First-principles data

LaPt₂AgSi₂ in No. 164 was studied in OFR2, where its near-Fermi-level density of states (DOS, window half-width ≈ 0.2 eV) equals 0.531 states/eV per atom.
Si₃C in No. 12 (+0.75% (001) biaxial strain) was studied in PBEsol, where its near-Fermi-level density of states (DOS, window half-width ≈ 0.2 eV) equals 0.268 states/eV per atom.
TiAlSb in P4/nmm (on the lattice of TiGaSb) was studied in LDA, where its near-Fermi-level density of states (DOS, window half-width ≈ 0.2 eV) equals 0.785 states/eV per atom.
Within TM, TaTi₂Ru in No. 123 (lattice fixed to that of ZrTi₂Ru) is found to have a near-Fermi-level density of states (DOS, window half-width ≈ 0.2 eV) of 0.938 states/eV per atom and a ⟨v_F⟩ of 3.403 10⁵ m/s.
Within TASK, LiLaScCd in No. 216 is found to have a near-Fermi-level density of states (DOS, window half-width ≈ 0.2 eV) of 0.970 states/eV per atom and a ⟨v_F⟩ of 2.897 10⁵ m/s.
Ti2InC in P63/mmc was studied in r2SCAN-L, where its near-Fermi-level density of states (DOS, window half-width ≈ 0.2 eV) equals 0.321 states/eV per atom.
Within PBEsol, AgIr2Sn2 in P-3m1 is found to have a near-Fermi-level density of states (DOS, window half-width ≈ 0.2 eV) of 0.496 states/eV per atom, a Hill-averaged shear modulus G_H of 38.23 GPa, an E_VRH of 106.2 GPa, an elastic stiffness c11 of 210.3 GPa, an elastic stiffness c12 of 146.7 GPa and an elastic stiffness c13 of 112.2 GPa.
Within BLYP, AlPdNiIn in F-43m is found to have a near-Fermi-level density of states (DOS, window half-width ≈ 0.2 eV) of 0.403 states/eV per atom and a ⟨v_F⟩ of 8.593 10⁵ m/s.
Within HISS, VMo₃N₄ in No. 187 (+2.4% shear deformation between [0001] and [1-100]) is found to have a near-Fermi-level density of states (DOS, window half-width ≈ 0.2 eV) of 0.266 states/eV per atom.
Hf2Al in I4/mcm (on the lattice of Hf2Si) was studied in HSE06, where its near-Fermi-level density of states (DOS, window half-width ≈ 0.2 eV) equals 0.662 states/eV per atom.
Within LDA (VWN), As2O2Te in I4/mmm is found to have a near-Fermi-level density of states (DOS, window half-width ≈ 0.2 eV) of 0.162 states/eV per atom.
Within BEEF-vdW, WB₂ in No. 166 is found to have a near-Fermi-level density of states (DOS, window half-width ≈ 0.2 eV) of 0.311 states/eV per atom.
CrAu₃ in No. 221 was studied in SCAN, where its near-Fermi-level density of states (DOS, window half-width ≈ 0.2 eV) equals 0.358 states/eV per atom, its ⟨v_F⟩ equals 5.913 10⁵ m/s, its spin polarisation in the vicinity of the Fermi level equals -5.90 % and its highest spin magnetic moment among all atomic sites equals 3.989 μ_B.
Within HISS, Y₂Cu₂In in No. 71 is found to have a near-Fermi-level density of states (DOS, window half-width ≈ 0.2 eV) of 0.515 states/eV per atom.
Ti4Mo3Pt in Pmmm was studied in PBEsol, where its near-Fermi-level density of states (DOS, window half-width ≈ 0.2 eV) equals 1.029 states/eV per atom, its Hill-averaged shear modulus G_H equals 59.34 GPa, its E_VRH equals 161.8 GPa, its Poisson's ratio ν_H in the Hill approximation equals 0.363, its speed of sound (longitudinal, polycrystalline) equals 5.477 km s⁻¹ and its transverse acoustic velocity v_T in polycrystalline form equals 2.539 km s⁻¹.
Within HSE06, ZrNb₄ in No. 12 is found to have a near-Fermi-level density of states (DOS, window half-width ≈ 0.2 eV) of 1.206 states/eV per atom.
NbTiC in No. 59 was studied in SCAN+rVV10, where its near-Fermi-level density of states (DOS, window half-width ≈ 0.2 eV) equals 0.576 states/eV per atom.
Hf₃Ru₂Ni in No. 123 (lattice fixed to that of Hf₃Ru₂Ir) was studied in r2SCAN+rVV10, where its near-Fermi-level density of states (DOS, window half-width ≈ 0.2 eV) equals 0.678 states/eV per atom.
WTiSiGe₃ in No. 38 was studied in r²SCAN, where its near-Fermi-level density of states (DOS, window half-width ≈ 0.2 eV) equals 0.361 states/eV per atom, its orientationally averaged unscreened plasma frequency equals 5.100 eV and its orientationally averaged ρλ figure of merit equals 13.26 10⁻¹⁶ Ω m².
IrCo₂Al₃ in No. 65 was studied in r²SCAN, where its near-Fermi-level density of states (DOS, window half-width ≈ 0.2 eV) equals 0.377 states/eV per atom, its orientationally averaged unscreened plasma frequency equals 3.803 eV and its orientationally averaged ρλ figure of merit equals 20.30 10⁻¹⁶ Ω m².
Within LDA, MgTaRu₂ in No. 225 is found to have a near-Fermi-level density of states (DOS, window half-width ≈ 0.2 eV) of 0.708 states/eV per atom and a ⟨v_F⟩ of 4.268 10⁵ m/s.
Ta₂NbAsB₂ in No. 38 was studied in r²SCAN, where its near-Fermi-level density of states (DOS, window half-width ≈ 0.2 eV) equals 0.708 states/eV per atom.
HfTaW₂C₄ in No. 65 (lattice fixed to that of HfTaNb₂C₄) was studied in MS0, where its near-Fermi-level density of states (DOS, window half-width ≈ 0.2 eV) equals 0.359 states/eV per atom.
Within r²SCAN, Sn₃C₂Ge in No. 44 is found to have a near-Fermi-level density of states (DOS, window half-width ≈ 0.2 eV) of 0.045 states/eV per atom.